First-principles data

Crystal & Symmetry & System & Theory & Remark & Result \\
\hline
Ti & P6$_{3}$/mmc & vacancy-mediated Si diffusion, occupying the Ti lattice site, associated with a missing Ti atom & r²SCAN & not checked against measurements & barrier to migration parallel to the (001) plane 1.18 eV; upper bound on the 3D migration barrier 1.56 eV; peak energy of the highest impurity–vacancy exchange step, measured from the most strongly bound impurity–vacancy pair 1.18 eV; E$_{b}$(solute–vacancy), with E$_{b}$ > 0 for attraction 0.11 eV \\
Si2N2O & Cmc21 & Ge migration by the interstitial mechanism, path: the lowest for long-range travel along one line, charge +2 & HSE06 & not checked against measurements & migration energy barrier 0.69 eV; migration volume (positive if pressure raises the barrier) 3.2 Å^3; biaxial strain sensitivity of the activation energy for migration, (001) plane, tension positive -35 meV/%; change in migration barrier per unit tensile strain, uniaxial stress along [100] 34 meV/% \\
MnP-type NiSi & Pnma & Ge migration by the vacancy mechanism, path: the lowest for long-range travel along one line, on Si's site, paired with a vacancy of Si & RPBE & not checked against measurements & migration energy barrier 1.40 eV \\
monoclinic HfO2 & P21/c & Sn migration by the vacancy mechanism, path: the lowest for long-range travel along one line, on Hf's site, paired with a vacancy of Hf, charge -4 & GGA-PBEsol & not checked against measurements & migration energy barrier 2.66 eV \\
C & Fd$\bar{3}$m & Au$_{\mathrm{i}}$ migration, path: the lowest for long-range travel, charge -1 & r²SCAN & - & migration energy barrier 7.60 eV \\
C54-Si$_{2}$Ti & - & H$_{\mathrm{i}}$ migration, path: the lowest for long-range travel along one line & r²SCAN & not checked against measurements & migration energy barrier 0.39 eV \\
diffusion of the interstitial N along the (211) twin boundary in θ-CuAl2 & - & - & RPBE & not checked against measurements & [01$\bar{1}$] migration barrier 1.45 eV; in-plane hopping barrier perpendicular to [01$\bar{1}$] 1.45 eV; minimum migration barrier over directions, relative to the bulk value -0.04 eV; migration barrier in the easiest direction minus the bulk's, plus the segregation energy -0.29 eV \\
AlZr & Cmcm & V$_{\mathrm{Al}}$ defect & GGA-PBEsol & the same calculation in r2SCAN missed its lab check on diffusion in compounds; a lower path may exist & b-axis migration barrier 4.66 eV; E$_{f}$ + E$_{m}$ for diffusion along [010], stoichiometric crystal at 300 °C 6.84 eV \\
the Al adatom on Al/Ni-terminated CsCl-type NiAl(110) & - & ideal cut & RPBE & the same calculation in r2SCAN missed its lab check on pure metals' adatoms & energy barrier to migration parallel to [001] 0.29 eV; effective diffusion barrier along [001], formation energy plus migration barrier, stoichiometric crystal at 300 °C 1.45 eV; barrier height for migration crosswise to [001] 0.45 eV; ΔE$_{f}$ + ΔE$_{m}$ for diffusive transport perpendicular to [001], stoichiometric crystal at 300 °C 1.61 eV \\
anatase O$_{2}$Ti & I4$_{1}$/amd & Ga$_{\mathrm{i}}$ migration, path: the lowest for long-range travel, charge +3 & HSE06 & not checked against measurements & migration energy barrier 0.90 eV; migration volume (positive if pressure raises the barrier) -0.2 Å^3; biaxial strain sensitivity of the activation energy for migration, (001) plane, tension positive 20 meV/%; (∂E$_{m}$/∂ε)_min over orientations, uniaxial stress along [100], tension positive -53 meV/%; largest (most positive) strain coefficient of the migration energy among orientations, under uniaxial tension along [100] 70 meV/% \\
baddeleyite (O$_{2}$Zr) & - & In$_{\mathrm{i}}$ migration, path: the lowest for long-range travel within one plane, charge +1 & HSE06 & not checked against measurements & migration energy barrier 2.11 eV \\
fluorite CaF$_{2}$ & - & H$_{\mathrm{i}}$ migration, path: the lowest for long-range travel, charge +1 & GGA-PBEsol & not checked against measurements & migration energy barrier 0.54 eV; migration volume (positive if pressure raises the barrier) 0.9 Å^3; minimum ∂E$_{m}$/∂ε$_{biax}$ over orientations, (001) plane, tensile strain positive -16 meV/%; biaxial strain sensitivity of the activation energy for migration, (001) plane, tension positive, signed maximum over orientations 10 meV/%; (∂E$_{m}$/∂ε)_min over orientations, uniaxial stress along [110], tension positive -25 meV/%; largest (most positive) strain coefficient of the migration energy among orientations, under uniaxial tension along [110] 17 meV/% \\
Zr & P63/mmc & Ta migration by the vacancy mechanism, on Zr's site, paired with a vacancy of Zr & optB86b-vdW on r2SCAN geometries & not checked against measurements & barrier to migration parallel to the (001) plane 0.83 eV; upper bound on the 3D migration barrier 1.05 eV; peak energy of the highest impurity–vacancy exchange step, measured from the most strongly bound impurity–vacancy pair 0.83 eV; E$_{b}$(solute–vacancy), with E$_{b}$ > 0 for attraction 0.06 eV \\
Mo & Im$\bar{3}$m & vacancy-mediated Nb diffusion, occupying the Mo lattice site, associated with a missing Mo atom & PBEsol on r2SCAN geometries & not checked against measurements & E$_{m}$ (3D) 1.26 eV; peak energy of the highest impurity–vacancy exchange step, measured from the most strongly bound impurity–vacancy pair 1.08 eV; E$_{b}$(solute–vacancy), with E$_{b}$ > 0 for attraction -0.01 eV \\
Mo$_{5}$Si$_{3}$ & I4/mcm & molybdenum–silicon divacancy & r²SCAN & this method missed its lab check on diffusion in compounds; a lower path may exist & basal-plane migration energy 2.98 eV; activation energy for diffusion in the basal plane (formation + migration), stoichiometric crystal at 300 °C 5.64 eV; migration energy in the basal plane, referenced to the lowest-energy metastable state on the migration path 2.03 eV; migration barrier along c 2.02 eV; E$_{a}$ of diffusion along [001], formation energy included, stoichiometric material at 300 °C 4.67 eV \\
SiY & Cmcm & Si$_{\mathrm{i}}$ defect & r²SCAN & this method missed its lab check on diffusion in compounds; a lower path may exist & migration barrier along the a axis 1.23 eV; diffusion activation energy Q along the a axis, defect formation plus migration, stoichiometric composition at 300 °C 4.41 eV; b-axis migration barrier 1.23 eV; E$_{f}$ + E$_{m}$ for diffusion along [010], stoichiometric crystal at 300 °C 4.41 eV; migration barrier along c 0.81 eV; E$_{a}$ of diffusion along [001], formation energy included, stoichiometric material at 300 °C 3.99 eV \\
diffusion of the Ni vacancy in bulk NiSi2 & - & - & GGA-PBEsol & the same calculation in r2SCAN missed its lab check & activation energy for migration 2.14 eV \\
AlN & - & Si$_{\mathrm{i}}$ migration, path: the lowest for long-range travel within one plane, charge +4 & GGA-PBEsol & depends on the cell's size; not checked against measurements & migration energy barrier 2.81 eV \\
RhSi & P2$_{1}$3 & V$_{\mathrm{Rh}}$ defect & GGA-PBEsol & the same calculation in r2SCAN missed its lab check on diffusion in compounds & migration energy barrier 2.87 eV; diffusion activation energy Q, E$_{f}$ + E$_{m}$, stoichiometric composition at 300 °C 4.18 eV \\
Al vacancy on the Al-terminated (100) surface of CsCl-type OsAl & - & non-reconstructed surface, lowest-γ termination & r²SCAN & this method missed its lab check on pure metals' adatoms; uses lower magnetic states in which it wasn't relaxed & migration energy barrier 1.53 eV; sum of formation and migration energies for diffusion, stoichiometric composition at 300 °C 2.78 eV \\
WC & P-6m2 & Ag migration by the vacancy mechanism, on W's site, paired with a vacancy of W & optB86b-vdW on r2SCAN geometries & not checked against measurements; activation energies built on it missed their lab check & barrier to migration parallel to the (001) plane 3.90 eV; upper bound on the 3D migration barrier 4.40 eV; peak energy of the highest impurity–vacancy exchange step, measured from the most strongly bound impurity–vacancy pair 2.64 eV \\
ruthenium adatom on the (0001) face of hcp ruthenium & - & unreconstructed surface & GGA-PBEsol & the same calculation in r2SCAN missed its lab check & migration energy barrier 0.65 eV; activation energy of diffusion, formation plus migration 2.15 eV \\
CNb & Fm$\bar{3}$m & Co$_{\mathrm{i}}$ migration & PBEsol on r2SCAN geometries & not checked against measurements; the ideal crystal is unstable in this method; sensitive to the numerical settings & E$_{m}$ (3D) 2.52 eV; E$_{sol}$ of Co at the highest saddle point (μ_Co = E$_{bulk}$) 6.21 eV \\
C$_{2}$SiTi$_{3}$ & P6$_{3}$/mmc & vacancy-mediated Co diffusion, occupying the Si lattice site, associated with a missing Si atom & RPBE on r2SCAN geometries & not checked against measurements; a lower path may be missing; activation energies built on it missed their lab check & barrier to migration parallel to the (001) plane 0.80 eV; peak energy of the highest impurity–vacancy exchange step, measured from the most strongly bound impurity–vacancy pair 0.56 eV \\